crystal; space group; system; method; median mean free path (MFP) of heat-conducting phonons [nm]; v_median of heat-carrying phonons [km/s]; median τ of heat-carrying phonons [ps]
Nd2HgO4; C2/m, No. 12; temp. 300 K; DFT (r2SCAN); 79; 2.2; 33
rhombohedral tetraaluminium tricarbide; -; temp. 300 K; DFT (r2SCAN); 54; 5.8; 9.2
TiSn9O20; C2/m, No. 12; temp. 600 K; DFT (r2SCAN); 30; 3.7; 7.9
olivine ferric orthophosphate; Pnma, No. 62; temp. 600 K; r2SCAN+U; 19; 3.5; 4.8